First-principles data

transition-state theory on ωB97M-V//r2SCAN+rVV10 (no better than guessing on published processes) gives the initial uptake of RuO4 with no inhibitor on amorphous MoO3 with 4.1 OH per nm² (a model of molybdenum's native oxide) versus amorphous SiO2 with 4.1 OH per nm² (precursor at 10 Pa) (remark: r2SCAN+rVV10 missed its lab check on sticking probabilities; first steps on ideal surfaces, not a film's selectivity; one patch of a glass that a learned potential made; the limits are for a further step that takes 1 s or no time; the slab has a lower form; this approach missed its lab check on selectivity; uptake on oxidised Mo is rough) a lower limit of log10 of the uptake rate on oxidised Mo over that on SiO2 (150 °C) of -8.2, a lower limit of log10 of the uptake rate on oxidised Mo over that on SiO2 (250 °C) of -8.8, a lower limit of log10 of the uptake rate on oxidised Mo over that on SiO2 (350 °C) of -9.3, a upper limit of log10 of the uptake rate on oxidised Mo over that on SiO2 (150 °C) of 12.5, a upper limit of log10 of the uptake rate on oxidised Mo over that on SiO2 (250 °C) of 12.7 and a upper limit of log10 of the uptake rate on oxidised Mo over that on SiO2 (350 °C) of 12.9.
DFT-r2SCAN predicts that interstitial N in wurtzite AlN (charge state -1) has a Bader charge of N (one atom 0.0 Å from the defect's centre) of -1.64 e, a Bader charge of N (one atom 1.5 Å from the defect's centre) of -1.61 e, a Bader charge of Al (one atom 1.7 Å from the defect's centre) of 2.38 e, a Bader charge of Al (mean over 3 atoms 2.0 Å from the defect's centre) of 2.42 e, a Bader charge of N (one atom 2.4 Å from the defect's centre) of -2.37 e and a Bader charge of N (mean over 2 atoms 2.7 Å from the defect's centre) of -2.39 e.
harmonic transition-state theory on optB88-vdW//rev-vdW-DF2 gives the reaction SiH* → H* + Si* on Rh(111) precovered with 7.9 CO per nm² (1.01 nm² cell) (remark: the same calculation in rev-vdW-DF2 missed its lab check on clean surfaces' barriers; the barrier may be too high, as the path starts above the reactants' lowest state) a log10 of the forward rate constant in s⁻¹ (200 °C) of 7.9, a log10 of the forward rate constant in s⁻¹ (300 °C) of 8.8, a log10 of the forward rate constant in s⁻¹ (400 °C) of 9.5 and a log10 of the backward rate constant in s⁻¹ (300 °C, per site at unit coverages) of 9.6.
DFT-r2SCAN predicts that a Ga atom (bonded to 4 O at 1.83 to 1.87 Å) in non-crystalline InGaZnO4 (defect-free, melt-quenched sample 7) (remark: such values missed their lab check; a learned potential made the glass) has a quadrupole coupling C_Q of ⁷¹Ga of -12.5 MHz and a field-gradient asymmetry η of 0.69.
DFT-PBEsol gives polar orthorhombic (Pca21) HfO2 with Y on 3.12% of the cation sites, Gd on 3.12% of the cation sites and compensating vacancies on 1.56% of the O sites (stress-free, one quasi-random Hf30YGdO63 cell) (remark: not checked against measurements) a Hill bulk modulus of 211 GPa and a Hill shear modulus of 103 GPa.
rev-vdW-DF2 predicts that MoOCl4_ads on molybdenum (321) has a shortest bond from adsorbate Mo to surface Mo of 2.57 Å, a shortest bond from adsorbate Cl to surface Mo of 2.41 Å, a shortest bond from adsorbate O to surface Mo of 2.04 Å, a longest Mo-Cl bond length within the adsorbate of 2.67 Å and a Mo-O bond length within the adsorbate of 1.98 Å.
HSE06 ΔSCF on r2SCAN+rVV10 geometries predicts that an O atom (bonded to C and Zr; one of 4 alike) of gaseous tetrakis(tert-butoxo)zirconium (Zr(OtBu)4) (gas phase, single molecule) (remark: its lab check passed, but lacked some of these elements) has a core-level O 1s binding energy (from the vacuum level, calibrated to one measured line) of 536.09 eV and a core-level O 1s binding-energy shift (relative to O bonded to 2 H in gaseous H2O) of -3.81 eV.
DFT-HSE06 predicts that intact Al–O bond near the amorphous Al2O3/amorphous InGaZn4O7 interface (1.3 Å into the amorphous Al2O3 from interface 2, total charge 0, reaction: Al-O + H2 → Al-H + H-O) (remark: one path at one site in one model; not checked against measurements) has an energy of the initial state relative to the neutral site alone and H2 in the gas of 0.59 eV and an energy of the final state relative to the neutral site alone and H2 in the gas of 2.49 eV.
RPBE//r2SCAN+rVV10 predicts that the etch step SF6(g) → 3 F (each on 1 Ir) + SF3 (near the surface, with no covalent bond to it), where the SF3 is held as a cation (SF6 breaking its S-F bond) on bare iridium (111) facet (A = 1.02 nm² per surface cell) (remark: not checked against measurements; a structure isn't fully relaxed) has an activation barrier (from the adsorbed state) of 0.90 eV, a transition-state energy (relative to the separated reactants) of 1.09 eV, a reverse barrier of 1.71 eV and an overall barrier (largest rise from any state to a later one) of 1.09 eV.
r2SCAN+rVV10 gives an unsupported MgO(110) film (NaCl structure, Fm-3m, 10 cation layers) (2 by 2 cell, each surface having taken up 1 H2O for every 50 Å²) (remark: not checked against measurements) a surface stress along the cell's 5.92 Å edge (positive if tensile) of -3.55 N/m, a surface stress perpendicular to the cell's 5.92 Å edge (positive if tensile) of 2.59 N/m and a magnitude of the shear surface stress along the cell's 5.92 Å edge of 0.00 N/m.
rev-vdW-DF2 gives the I_Cu defect 3.6 Å below the Cu(100) surface (remark: this method missed its lab check on pure metals) a substitution energy (I taken from gaseous HI minus ½ H2, Cu returned to solid Cu) of 2.31 eV and a segregation energy (from the like site 5.4 Å deep, negative if this site is favored) of 0.09 eV.
BEEF-vdW on rev-vdW-DF2 geometries predicts that an ordered monolayer of the silanetriol C11H24O3Si (O-H* + R-Si(OH)3 → O-Si(OH)2R* + H2O, R = undec-10-enyl) on (101)-oriented α-cristobalite SiO2 with 4.9 × 10¹⁴ single ≡Si-OH groups per cm² (Γ = 2.45 molecules nm⁻², 1/cell) (remark: not checked against measurements; the silanes aren't cross-linked) has a reaction energy per molecule (from the uncoated surface and the gas, negative if favourable) of -1.42 eV.
transition-state theory on rev-vdW-DF2//r2SCAN+rVV10 gives the reaction SiHCl3(g) → SiHCl2* + Cl* (dissociative adsorption; SiHCl2 goes to the Si atom and Cl to the Ga atom) at the two atoms of one dimer (bare Si and bare Ga) on otherwise H-terminated Si(001)-(2×1) (lateral cell area of 2.36 nm²) (remark: r2SCAN+rVV10 missed its lab check on barriers) a log10 of the rate constant of crossing the barrier in s⁻¹ (from the adsorbed state, 800 °C) of 10.2 and a log10 of the rate constant of crossing the barrier in s⁻¹ (from the adsorbed state, 1000 °C) of 10.5.
HSE06 on r2SCAN geometries gives a Zn atom (bonded to 4 O; 2.54 Å from the defect) at interstitial H (charge -1; as a hydroxyl; nearest metals Zn at 2.5 Å, In at 2.7 Å, In at 2.7 Å, In at 2.9 Å and Ga at 3.1 Å) in amorphous In-Ga-Zn-O (In:Ga:Zn = 4:2:3) (remark: such values missed their lab check; a learned potential made the glass; it may ionize in a larger cell; metals trap two of the electrons, and in HSE06 such forms are almost never as stable as charge +1) a quadrupole coupling C_Q of ⁶⁷Zn of -21.9 MHz.
DD-r2SCAN predicts that interstitial O in HfO2 (space group Pca21) (in its lowest form at each charge) (remark: not checked against measurements) has a lowest principal value of the elastic dipole (positive if it expands the crystal) (charge -2, Fermi level at the valence band top) of 2.7 eV, a middle principal value of the elastic dipole (positive if it expands the crystal) (charge -2, Fermi level at the valence band top) of 9.7 eV and a highest principal value of the elastic dipole (positive if it expands the crystal) (charge -2, Fermi level at the valence band top) of 21.1 eV.
B2GP-PLYP-D3(BJ)//ωB97X-D3(BJ) gives the gas-phase dissociation ScCl3(SMe2) → ScCl2(SMe2) + Cl (remark: not checked against measurements) a bond dissociation energy at 0 K of 5.45 eV.
transition-state theory on ωB97M-V//PBE0-D3(BJ) gives the gas-phase reaction Ga(NEt2)3 + H2S → Ga(NEt2)2(SH) + HNEt2 (remark: not checked against measurements; the reactants first form a complex; the barrier from the reactants' complex may be much higher) a log10 of the rate per molecule in s⁻¹ under 100 Pa of the co-reactant (200 °C) of 1.7, a log10 of the rate per molecule in s⁻¹ under 100 Pa of the co-reactant (300 °C) of 1.7 and a log10 of the rate per molecule in s⁻¹ under 100 Pa of the co-reactant (400 °C) of 1.7.
r2SCAN+rVV10 predicts that a free-standing (111) film of 5 cation layers cut from monoclinic (P21/c) ZrO2 (with 3 NH3 taken up on each face per 49 Å² cell) (remark: not checked against measurements) has a mean bond length of NH3 bound to 1 cation (at the surface) of 2.42 Å, a mean Bader charge of NH3 bound to 1 cation (at the surface) of 0.03 e, a mean bond length of O bound to 2 cations (at the surface) of 2.06 Å, a mean Bader charge of O bound to 2 cations (at the surface) of -1.31 e, a mean bond length of O bound to 3 cations (at the surface) of 2.15 Å and a mean Bader charge of O bound to 3 cations (at the surface) of -1.33 e.
r2SCAN+rVV10 gives an inhibitor layer of acetic acid (bound by AcOH + OH* → C2H3O2* + H2O) on amorphous Al2O3 with 7.2 OH per nm² (1.11 nm² cell) (remark: this method missed its lab check on layers' densities and losses; one patch of a glass that a learned potential made; the full layer is unfavourable at 200 °C and 100 Pa; the slab has a lower form) a reaction energy per added molecule (from 4.5 to 5.4 per nm²) of 0.15 eV and a reaction energy per added molecule (from 5.4 to 6.3 per nm²) of 0.32 eV.
RPBE//rev-vdW-DF2 predicts that W(C2H5)Cl5_ads on tungsten (110) (remark: the same calculation in rev-vdW-DF2 missed its lab check; some starts fell apart, so it may be short-lived) has a formation energy (against W(s), CH4(g), HCl(g) and H2(g)) of 0.02 eV.
DD-RSH-CAM predicts that a Rh-for-C substitution in β-SiC has a highest stable charge of 1 e and a lowest stable charge of 0.00 e.
DFT-HSE06 gives one F atom replacing one O atom in amorphous In-Ga-Zn oxide (In:Ga:Zn atomic ratio 1:2:1) (host O site with Zn/In/Ga/In neighbours originally at 1.99/2.16/2.18/2.23 Å, EF at CB minimum, w.r.t. ½F2 and ½O2) (remark: a learned potential made the glass; not checked against measurements; one site in one model) a formation energy (charge +1) of -1.03 eV.
harmonic transition-state theory on rev-vdW-DF2 predicts that Cl transfer to the surface (SiCl2* → SiCl* + Cl*) on the Si-terminated C54-TiSi2(111) slab with a preadsorbed Si adlayer of 17.6 atoms nm⁻² (lateral cell area: 1.36 nm²) (remark: this method missed its lab check on clean surfaces' barriers; the surface itself rearranges; the layer rearranges into a lower form than its reference; an adsorbed state may be short-lived; the layer has a lower arrangement that the search missed; the search may have missed a lower arrangement of the layer) has a log10 of the backward rate constant in s⁻¹ (300 °C, per site at unit coverages) of 6.3.
DFT-r2SCAN predicts that an O vacancy with 2 N in place of 2 O beside it near the interface of amorphous Al2O3 on amorphous In3GaZn2O8 (0.4 Å into the amorphous In3GaZn2O8 from interface 1) (remark: one site in one model; shallow levels aren't counted; includes a wider rearrangement of the stack) has a stable charge with the Fermi level at the VBM of amorphous In3GaZn2O8 of 4 e and a stable charge with the Fermi level at the CBM of amorphous In3GaZn2O8 of 1 e.